Computed values

We ran r2SCAN on an O atom (bonded to 1 In and 2 Ga; 2.54 Å from the defect) at interstitial H (charge -1; as H on metal; nearest metals Ga at 1.6 Å, In at 1.9 Å, Ga at 2.7 Å, Zn at 3.1 Å and Ga at 3.2 Å) in amorphous indium gallium zinc oxide with an atomic ratio of In:Ga:Zn = 2:2:1 (remark: such values missed their lab check; a learned potential made the glass; usually not the lowest form at this charge) and found that its C_Q (e²qQ/h) of ¹⁷O is 5.05 MHz and its η (EFG) is 0.44.

When an adlayer of CH on Ru(10-11) (0.93 nm² cell) is calculated with rev-vdW-DF2, the adsorbate formation energy averaged over the layer, 1.1 nm⁻², with chemical potentials set by CH4(g) and H2(g) is -0.05 eV, the adsorbate formation energy averaged over the layer, 4.3 nm⁻², with chemical potentials set by CH4(g) and H2(g) is 0.07 eV, the adsorbate formation energy averaged over the layer, 7.6 nm⁻², with chemical potentials set by CH4(g) and H2(g) is 0.30 eV, the adsorbate formation energy averaged over the layer, 9.7 nm⁻², with chemical potentials set by CH4(g) and H2(g) is 0.41 eV, the adsorbate formation energy averaged over the layer, 11.9 nm⁻², with chemical potentials set by CH4(g) and H2(g) is 0.54 eV and the adsorbate formation energy averaged over the layer, 15.1 nm⁻², with chemical potentials set by CH4(g) and H2(g) is 0.78 eV.

We ran binary-encounter-Bethe (BEB) theory on Hartree-Fock orbitals with an ωB97M-V threshold on gaseous IrO2(OH)2 (name: dihydroxodioxoiridium) (remark: not checked against measurements; its ionization threshold is unsure; Hartree-Fock's electronic state may differ from DFT's) and found that its ionization rate constant Kiz for Maxwellian electrons at Te = 2 eV is 8.7e-17 m³/s, its ionization rate constant Kiz for Maxwellian electrons at Te = 3 eV is 8.8e-16 m³/s, its ionization rate constant Kiz for Maxwellian electrons at Te = 5 eV is 7.4e-15 m³/s and its ionization rate constant Kiz for Maxwellian electrons at Te = 10 eV is 4.9e-14 m³/s.

We ran HSE06 ΔSCF on a C atom (bonded to 1 N at 1.57 Å and 3 Si at 1.93 to 1.96 Å; bonded to the added N; 1.3 Å into the 4H-SiC from the interface at the Si face (0001) of 4H-SiC) at a C dangling bond (backed by three C, a C on a Si site of the top layer) with N in place of the C (charge 0; 0.9 Å into the 4H-SiC from the interface at the Si face (0001) of 4H-SiC) in a stack of SiO2 on 4H-SiC(0001) and (000-1) (model 4) (remark: atoms' shifts narrowly missed their lab check; one small model of the interface) and found that its defect-induced shift in the C 1s binding energy of the same atom is 0.64 eV.

When inward transport of atomic oxygen at the TaSi2 (10-12) facet terminated by silicon (1.0 O atoms per nm², from the lowest-energy adsorption site to the lowest-energy subsurface site at depth ≤ 2.15 Å) is calculated with RPBE + harmonic transition-state theory on rescaled rev-vdW-DF2 geometries and vibrations (remark: not checked against measurements; a lower route may have been missed), the decadic logarithm of the 200 °C rate coefficient in s⁻¹ is -21.7, the decadic logarithm of the 300 °C rate coefficient in s⁻¹ is -15.6 and the decadic logarithm of the 400 °C rate coefficient in s⁻¹ is -11.4.

We ran G0W0 from r²SCAN + r²SCAN relaxation energies on a substitutional phosphorus impurity at the gallium site (P_Ga) in CuAu-I Ga0.5Al0.5As (chemically ordered alloy) (remark: not converged with the cell's size; not checked against measurements) and found that its transition level ε(2+/+) measured from the VBM is 0.79 eV, its transition level ε(+/0) measured from the VBM is 1.12 eV and its transition level ε(0/−) measured from the VBM is 1.79 eV.

We ran PBEsol on the band of the skeletal bend at CH bonded to two C and Hf (mixed with the skeletal bend at Hf bonded to five C, two N and Si; bend of CH bonded to two C and Hf; 2 modes per cell) at the reacting site after the step Si-H* + HfCp(NMe2)3 → Si-Hf(C5H5)(NMe2)2* + HNMe2 on Si(100)-(2×1), with one H on each dimer atom (1.2 nm² cell) (remark: not checked against measurements; the product may have lower forms) and found that its out-of-plane IR intensity per cell is 0.0 km/mol.

We ran HSE06-D3(BJ) on r²SCAN+rVV10 geometries on one H2 molecule on free-standing monolayer 1H-WS2 with two S vacancies, one in each face and as close as they can be (remark: r2SCAN+rVV10 missed its lab check on the few such cases measured; the molecule can also react with the sheet) and found that its E_ads (physisorption, negative = bound) is -0.102 eV.

We ran r2SCAN on a Zn atom (neighbours O at 1.89, 1.92 and 1.95 Å; nearest metal Zn at 2.77 Å; 1.81 Å from the defect) at an O vacancy (charge +1; the missing O was bonded to 1 In, 1 Ga and 2 Zn; nearest metals Zn at 1.8 Å, Zn at 1.8 Å, In at 2.6 Å, Ga at 2.9 Å and Zn at 3.5 Å) in amorphous indium gallium zinc oxide with an atomic ratio of In:Ga:Zn = 5:1:6 (remark: a learned potential made the glass; it may ionize in a larger cell; this form is never the stable one in HSE06) and found that its s contribution to the local spin moment in the PAW sphere is 0.038 electrons, its p-orbital spin population in the atom's PAW sphere is 0.046 electrons and its net spin of d character in the atom's projector augmented-wave sphere is 0.008 electrons.

When the reaction CH3CH* + O* → CH3C* + OH* on Cu(111) is calculated with r²SCAN+rVV10//rev-vdW-DF2 (remark: the same calculation in rev-vdW-DF2 missed its lab check), the E_act vs. separately adsorbed reactants is 1.01 eV.

We ran transition-state theory on rev-vdW-DF2//r²SCAN+rVV10 on the reaction MoCl5 → MoCl4* + Cl* at a full inhibitor layer of trimethylamine (bound by NMe3 → C3H8N* + ½ H2; 3.4 per nm²), less one molecule per cell, on clean (110) facet of W (10 Pa gas pressure, 1.48 nm² cell) (remark: not checked against measurements; an unconfirmed saddle; other bonds change too; with estimated vibrations) and found that its log10 of the rate constant of the reverse reaction in s⁻¹ at 400 °C is 3.9.

When the solution-phase reaction Br2 + Ga(OH)2(SbH2)(H2O) → SbH2Br + GaBr(OH)2(H2O) (solvent: water) (solutes in molecular (undissociated) form, 1 M in pure water, implicit solvation only) is calculated with ωB97M-V/C-PCM//B3LYP-D4 (remark: checked against only a few measurements), the ΔrG(25 °C) is -247.5 kJ/mol.

When Ag on C's site in 4H-SiC (P63mc) (4H polytype, hexagonal (h) C site, charge +3, no free-carrier scattering, averaged over directions) is calculated with r²SCAN + T-matrix and Boltzmann transport (remark: this method missed its lab check on dopants that give free carriers; the defect's scattering is probably a little low; rough, as it's largely extrapolated to long waves), the lattice thermal conductivity (LTC) with 1 × 10^21 defects/cm^3 at T = 300 K is 34.7 W m⁻¹ K⁻¹.

We ran ωB97X-D3(BJ) on gaseous Hf(EtCp)(NMe2)2 (name: bis(dimethylamido)(ethylcyclopentadienyl)hafnium) and found that its nitrogen–hafnium–nitrogen angle is 114 deg.

When one Ar atom in SiO2 glass (lowest-energy site in one cell, centered 3.38 Å from the nearest atom of the pristine glass, shortest contact Ar–O 3.40 Å) is calculated with PBE0-D3(BJ) on r²SCAN+rVV10 geometries (remark: not checked against measurements; a learned potential made the glass), the solution energy E_sol (gas-phase reference, negative = bound) is -0.22 eV.

We ran HSE06 on r²SCAN geometries on an In atom (neighbours O at 2.06, 2.07, 2.10, 2.10 and 2.33 Å; H at 2.29 Å; nearest metal Zn at 3.19 Å; 2.17 Å from the defect) at an O vacancy holding two H (charge +1; as two H on metals; the missing O was bonded to 3 In and 1 Zn; nearest metals In at 2.2 Å, In at 2.2 Å, In at 2.5 Å, Zn at 2.6 Å and In at 3.3 Å) in a-InZnO (In:Zn = 2:1) (remark: a learned potential made the glass; the structure isn't a minimum in HSE06; this method's Ga and In couplings were 30 to 70% too small in two measured radicals; the isotropic part lacks core polarization; this form is never the stable one in HSE06) and found that its ¹¹⁵In isotropic hyperfine coupling constant is -107 MHz, its weakest principal hyperfine coupling to the indium-115 nucleus is -94.0 MHz, its ¹¹⁵In A-tensor principal value (middle by absolute value) is -112 MHz and its ¹¹⁵In hyperfine interaction along the principal axis of strongest coupling is -113 MHz.

When an ordered monolayer of the phosphonic acid C6H7O3P (R-PO(OH)2 → RPO3H* + ½ H2, R = phenyl) on clean Au(111) single-crystal surface (4.58 × 10¹⁴ molecules/cm², 2 per cell) is calculated with BEEF-vdW on rev-vdW-DF2 geometries (remark: not checked against measurements; without the herringbone reconstruction), the energy of reaction per attached molecule starting from the unfunctionalised substrate and the gas (negative if downhill) is -0.26 eV and the work function of the surface without the monolayer is 5.38 eV.

We ran rev-vdW-DF2 on subsurface B_i in TiSi2(111) (C54 phase, Si termination) (axes a < b < c, 1.5 B atoms/nm², most stable site 2.15 to 4.3 Å deep) (remark: the clean surface is partly reconstructed) and found that its B z-coordinate relative to the top atoms of the clean slab (positive towards vacuum) is -3.29 Å, its shortest B–Si distance is 1.99 Å and its AIM atomic charge q_B is -2.00 e.

When Ti at the Σ5 (210)[001] symmetric tilt grain boundary in fcc Rh (one solute atom per 0.81 nm²) is calculated with RPBE (remark: the same calculation in r2SCAN missed its lab check), the energy change on moving the solute from a substitutional site in bulk Rh to the most stable segregation site is -0.07 eV.

We ran ωB97M-V//ωB97X-D3(BJ) on the V(NH2)⁺ + NH2 + 2e⁻ channel in electron ionization of gas-phase V(NH2)2 (remark: not checked against measurements) and found that its 0 K thermochemical threshold energy is 10.21 eV.

We ran transition-state theory on rev-vdW-DF2//r²SCAN+rVV10 on the etch step *MoO2F + *F → MoO2F2(g) (the Mo is an adatom, and takes F from the terrace) on Mo(110) with a terrace F density of 0.9 per nm² (in-plane supercell area: 1.12 nm2) (remark: not checked against measurements; the products lie above the transition state) and found that its log10 of the rate coefficient for barrier crossing in s⁻¹ at 25 °C is 0.6, its log10 of the rate coefficient for barrier crossing in s⁻¹ at 250 °C is 5.7 and its log10 of the rate coefficient for barrier crossing in s⁻¹ at 600 °C is 8.4.

We ran PBE0-D3(BJ)//ωB97X-D3(BJ) on the gas-phase dissociation PHBr2 → PBr2 + H (remark: not checked against measurements) and found that its energy required to break the bond at T = 0 K is 2.90 eV.

When lone manganese atom on a free-standing one-layer 1H-WS2 membrane with a top-side S vacancy dimer (transition-state structure for through-plane migration across the sheet) is calculated with r²SCAN+rVV10, the out-of-plane position relative to the sheet center plane is 0.17 Å, the Bader effective charge of Mn, positive for electron loss is 0.48 e, the local magnetic moment on the Mn atom from Hirshfeld partitioning is 1.72 μ_B, the M_tot is 1 μ_B, the closest Mn–S distance is 2.25 Å and the closest Mn–W distance is 2.26 Å.

When the etch step (*Si)2(*SiF)GeF + H(g) → (*Si)(*SiF)GeHF + *Si• (H• breaking the Ge-Si back bond, from the Ge side) on Si0.5Ge0.5(100) 2×1 with a single F bonded to each dimer atom (initial Ge site coordination: 1 F at 1.74 Å + 3 Si at 2.40/2.41/2.46 Å, A_cell = 1.22 nm²) is calculated with rev-vdW-DF2//r²SCAN+rVV10 (remark: not checked against measurements; one random arrangement of the alloy; other bonds change too), the E(product) − E(separated reactants) is -1.56 eV.